Simulation summary

Compound, Symmetry, Case, Theory, Remark, E_surf [J/m²], measured
Zr3Te, Amm2, (001) surface, r2SCAN meta-GGA, -, 0.34, -
TaTi₃O, Pm-3m, (310) facet, r2SCAN meta-GGA, -, 2.28, -
Zr₃P, P4₂/n, (110) facet, r2SCAN meta-GGA, -, 1.82, -
BeGa2SnP4, I-4, (114) surface, r2SCAN meta-GGA, -, 1.10, -
Ir₃CoRe₃Hf, P-6m2, (20-21) facet, r2SCAN meta-GGA, -, 2.52, -
Ni₂Ta₃Th, P6/mmm, "(21-30) facet, non-spin-polarized", r2SCAN meta-GGA, -, 2.19, -
Ga₂Ta₅N, I4/mmm, (110) facet, r2SCAN meta-GGA, -, 1.88, -
Al₃IrNi₂Y₃, P-62m, "(21-31) facet, non-spin-polarized", r2SCAN meta-GGA, -, 1.49, -
tetragonal Ni₃P, -, "(101) facet, non-spin-polarized", r2SCAN meta-GGA, -, 1.89, -
Be₂RuNi₂Tm, Cmmm, "(110) facet, non-spin-polarized", DFT-LDA, -, 2.48, -
Ni₃Co, Pmma, (010) facet, r2SCAN meta-GGA, -, 2.55, -
Be₄RhNi₄Si, P4/m, "(210) facet, non-spin-polarized", r2SCAN meta-GGA, -, 2.42, -
SiO2, P61, (21-31) surface, r2SCAN meta-GGA, may be polar, 1.79, SiO2 (phase not stated): mean surface energy = 0.287 J/m²
PbGe₁₅O₃₂, Cmmm, (110) facet, r2SCAN meta-GGA, -, 1.01, -
ErOsIr, Imma, (101) surface, r2SCAN meta-GGA, -, 2.20, -
Ta₂N₃F, P-1, (11-1) facet, r2SCAN meta-GGA, -, 1.02, -
CoNi, Pmma, (100) surface, r2SCAN meta-GGA, -, 2.28, -
Ta5B6, Cmmm, (010) surface, r2SCAN meta-GGA, -, 3.18, -
ZrTi2W2AlC4, P63/mmc, (10-10) surface, r2SCAN meta-GGA, -, 2.47, -
Y₃P, P6₃/mmc, (10-12) facet, GGA-PBEsol, -, 1.03, -
PaN, Fm-3m, (211) facet, r2SCAN meta-GGA, -, 2.21, -
Ni₂CoHoB₂, Cmmm, "(131) facet, non-spin-polarized", DFT-LDA, -, 2.40, -
V₅B₆, Amm2, (113) facet, r2SCAN meta-GGA, -, 3.24, -
SnInTe₂, P4/mmm, (111) facet, r2SCAN meta-GGA, -, 0.26, -
Y3NiRh2Al3, P-62m, "(10-10) surface, no spin", GGA-PBEsol, -, 1.64, -
Cd₃GeO₅, P4/nmm, (001) facet, r2SCAN meta-GGA, -, 1.12, -
ThNi2RuBe2, Cmmm, "(131) surface, no spin", r2SCAN meta-GGA, -, 2.12, -
Ta₄CuNa₃O₁₂, P4₂/nmc, (210) facet, r2SCAN meta-GGA, -, 1.37, -
NiTaB, Pnma, "(001) facet, non-spin-polarized", r2SCAN meta-GGA, -, 3.47, -
Ni₂Cr₂Th₄Si₆CSe₂, I4/mmm, (001) facet, r2SCAN meta-GGA, -, 0.38, -
RuY₄As₃, Pm-3m, (100) facet, r2SCAN meta-GGA, -, 0.68, -
Co3Ni, Pmma, (001) surface, r2SCAN meta-GGA, -, 2.38, -